Computed values

HfTiSi2S8 in I-4m2; PET-OMat-S (machine-learned potential) (remark: doubtful: the cell and its end members may not have kept one structure); mixing energy relative to HfSiS4 and TiSiS4 in the I41/amd structure: 4.820 meV per atom